DFT results

baddeleyite-type HfO$_{2}$, Y–Ti defect pair ($\mathrm{Y_{Hf}}$–$\mathrm{Ti_{Hf}}$), charge 0, spin 1/2, about C1 symmetry, nucleus: O with 1 Ti at 1.87 Å, 1 Hf at 2.13 Å and 1 Y at 2.46 Å, 2.26 Å from the atom with the most spin / r2SCAN on HSE06 geometries (remark: a lower, rearranged state exists; in a test radical the isotropic part was over 25% off the all-electron value) / isotropic part of the ¹⁷O hyperfine tensor -49.9 MHz / ¹⁷O dipolar hyperfine coupling T (A∥ = a$_{iso}$ + 2T) -44.2 MHz
monoclinic ZrO$_{2}$ (P2$_{1}$/c, #14), Nb on the Zr site, charge 0, spin 1/2, about C1 symmetry, nucleus: O with 3 Zr at 2.16 to 2.28 Å and 1 Nb at 2.17 Å, 2.17 Å from the atom with the most spin / HSE06 / isotropic part of the ¹⁷O hyperfine tensor 1.55 MHz / ¹⁷O dipolar hyperfine coupling T (A∥ = a$_{iso}$ + 2T) -3.73 MHz / ¹⁷O nuclear quadrupole coupling e²Qq/h -1.14 MHz / electric field gradient asymmetry parameter 0.28 / N↑ − N↓ in the atom's Voronoi cell 0.032 electrons / p contribution to the site's PAW-sphere spin magnetisation 0.007 electrons
α-Al2O3 (R-3c), interstitial Ir, charge -2, spin 1/2, about C1 symmetry, nucleus: O with 4 Al at 1.81 to 2.14 Å, 4.48 Å from the atom with the most spin / DD-PBE0 on HSE06 geometries (remark: a lower, rearranged state exists) / isotropic part of the ¹⁷O hyperfine tensor -9.74 MHz / ¹⁷O dipolar hyperfine coupling T (A∥ = a$_{iso}$ + 2T) -1.97 MHz / ¹⁷O nuclear quadrupole coupling e²Qq/h 3.53 MHz / N↑ − N↓ in the atom's Voronoi cell 0.011 electrons
monoclinic Ga$_{2}$O$_{3}$, Ge–C defect pair ($\mathrm{Ge_{Ga}}$–$\mathrm{C_{O}}$), charge 0, spin 1/2, on the Ga site with 4 O at a mean 1.84 Å and the O site with 3 Ga at a mean 1.87 Å, about C1 symmetry, nucleus: O with 3 Ga at 1.85 to 1.94 Å, 2.75 Å from the atom with the most spin / r2SCAN on HSE06 geometries (remark: in a test radical the isotropic part was over 25% off the all-electron value) / isotropic part of the ¹⁷O hyperfine tensor -31.0 MHz / ¹⁷O dipolar hyperfine coupling T (A∥ = a$_{iso}$ + 2T) -8.32 MHz
rock salt MgO, Li–Ga defect pair ($\mathrm{Li_{Mg}}$–$\mathrm{Ga_{Mg}}$), charge +1, spin 1/2, about Cs symmetry, nucleus: O with 1 Ga at 1.99 Å, 4 Mg at 2.08 to 2.18 Å and 1 Li at 2.18 Å, 3.0 Å from the atom with the most spin, mean of 2 alike / HSE06 (remark: HSE06, which gave the structure, may spread the hole too far) / isotropic part of the ¹⁷O hyperfine tensor -1.41 MHz / ¹⁷O dipolar hyperfine coupling T (A∥ = a$_{iso}$ + 2T) -3.65 MHz / ¹⁷O nuclear quadrupole coupling e²Qq/h -2.72 MHz / electric field gradient asymmetry parameter 0.36 / N↑ − N↓ in the atom's Voronoi cell 0.020 electrons / p contribution to the site's PAW-sphere spin magnetisation 0.018 electrons
HfZrO4 (Pc), W on Hf's site next to a vacancy of Hf, polar orthorhombic phase, Hf and Zr in alternate (001) planes, charge -1, spin 1/2, about C1 symmetry, nucleus: O with 2 Zr at 2.15 to 2.28 Å, 2 Hf at 2.17 to 2.25 Å and 1 O at 2.23 Å, 2.23 Å from the atom with the most spin / HSE06 (remark: this charge is never the stable one) / isotropic part of the ¹⁷O hyperfine tensor -46.9 MHz / ¹⁷O dipolar hyperfine coupling T (A∥ = a$_{iso}$ + 2T) -25.7 MHz / ¹⁷O nuclear quadrupole coupling e²Qq/h -1.89 MHz / electric field gradient asymmetry parameter 0.77 / N↑ − N↓ in the atom's Voronoi cell 0.149 electrons / s-orbital spin population in the atom's PAW sphere 0.007 electrons
alpha-quartz SiO2 (P3221), F on O's site next to S on O's site, charge 0, spin 1/2, about C1 symmetry, nucleus: O with 2 Si at 1.61 Å, 5.04 Å from the atom with the most spin / r2SCAN on HSE06 geometries (remark: this charge is never the stable one; in a test radical the isotropic part was over 25% off the all-electron value) / isotropic part of the ¹⁷O hyperfine tensor -4.17 MHz / ¹⁷O dipolar hyperfine coupling T (A∥ = a$_{iso}$ + 2T) -0.55 MHz
cubic In$_{2}$O$_{3}$, Pd on the In site, charge 0, spin 1/2, on the In site with 6 O at a mean 2.18 Å, about Ci symmetry, nucleus: O with 1 Pd at 2.06 Å and 3 In at 2.17 to 2.24 Å, 2.06 Å from the atom with the most spin, mean of 2 alike / HSE06 / isotropic part of the ¹⁷O hyperfine tensor -14.0 MHz / ¹⁷O dipolar hyperfine coupling T (A∥ = a$_{iso}$ + 2T) -3.36 MHz / ¹⁷O nuclear quadrupole coupling e²Qq/h -4.37 MHz / electric field gradient asymmetry parameter 0.43 / N↑ − N↓ in the atom's Voronoi cell 0.016 electrons / s-orbital spin population in the atom's PAW sphere 0.002 electrons
cubic Y2O3 (Ia-3), Al on Y's site next to interstitial O, charge +1, spin 1/2, on the Y site with 6 O at a mean 2.28 Å, about C1 symmetry, nucleus: O with 1 Al at 1.94 Å and 3 Y at 2.33 to 2.51 Å, 3.04 Å from the atom with the most spin / PBEsol on HSE06 geometries (remark: this charge is never the stable one) / isotropic part of the ¹⁷O hyperfine tensor -1.73 MHz / ¹⁷O dipolar hyperfine coupling T (A∥ = a$_{iso}$ + 2T) -4.63 MHz / ¹⁷O nuclear quadrupole coupling e²Qq/h -1.89 MHz / N↑ − N↓ in the atom's Voronoi cell 0.028 electrons
ZrSiO4 (I41/amd), La on Zr's site, charge 0, spin 1/2, about C1 symmetry, nucleus: O with 1 Si at 1.66 Å and 2 Zr at 2.21 to 2.30 Å, 2.27 Å from the atom with the most spin / r2SCAN on HSE06 geometries (remark: the defect's images may have set the spin's place; in a test radical the isotropic part was over 25% off the all-electron value) / isotropic part of the ¹⁷O hyperfine tensor -62.8 MHz / ¹⁷O dipolar hyperfine coupling T (A∥ = a$_{iso}$ + 2T) -53.8 MHz
HfSiO$_{4}$ (I4$_{1}$/amd, #141), Y–N defect pair ($\mathrm{Y_{Hf}}$–$\mathrm{N_{O}}$), charge 0, spin 1, about Cs symmetry, nucleus: O with 1 Si at 1.63 Å and 2 Hf at 2.13 to 2.29 Å, 2.59 Å from the atom with the most spin, mean of 2 alike / DD-PBE0 on HSE06 geometries / isotropic part of the ¹⁷O hyperfine tensor -8.88 MHz / ¹⁷O dipolar hyperfine coupling T (A∥ = a$_{iso}$ + 2T) -5.82 MHz / ¹⁷O nuclear quadrupole coupling e²Qq/h -2.51 MHz / N↑ − N↓ in the atom's Voronoi cell 0.062 electrons